Computed values

formula & system & theory & remark & quadrupole coupling C_Q of ¹¹⁵In [MHz] \\
\hline
InGaZnO4 in the amorphous phase & In atom (bonded to 6 O; 3.70 Å from the defect) at an O vacancy (charge +2; the missing O was bonded to 3 In and 1 Zn; nearest metals In at 2.1 Å, Zn at 2.2 Å, In at 2.4 Å, In at 2.9 Å and Ga at 3.0 Å) & LAK on r2SCAN geometries & such values missed their lab check, which had only other elements; a learned potential made the glass & 177 \\